DFT results

## CaHBr, sheet
PBE0@PBE results
E_vac − E_CBM: 1.51 eV